Simulation summary

Compound; Space group; Case; Method; Surface energy [J/m2]
URuSb₂ (uranium ruthenium antimonide); No. 129; (001) facet, outermost layer a half-occupied layer of Sb, subsurface U; r2SCAN; 0.91
olivine-type Ca₂SnS₄(010) slab; -; outermost layer a half-occupied layer of Ca, subsurface S; r²SCAN+rVV10; 0.73
strontium metaborate(010) slab; No. 60; outermost layer 2 O, subsurface 2 B; r2SCAN; 0.76
stibivanite-2O (VSb₂O₅); -; (010) facet, outermost layer O, subsurface Sb; r²SCAN+U; 0.29
Sr₂ZrTaO₆ (strontium zirconium tantalum oxide); No. 12; (001) facet, outermost layer a half-occupied layer of Ta, subsurface 2 O; r2SCAN; 1.43
alpha-silver difluoride(100) slab; No. 61; outermost layer a half-occupied layer of F, subsurface a half-occupied layer of Ag, F, a half-occupied layer of F and Ag; r2SCAN; 0.59
Hf₄C₃N(01-18) slab; No. 166; outermost layer Hf₄C₃N, subsurface Hf₄C₃N; r2SCAN; 1.81
β-germanium(IV) sulfide(001) slab; -; outermost layer 3 S, subsurface 2 S; r²SCAN+rVV10; 0.10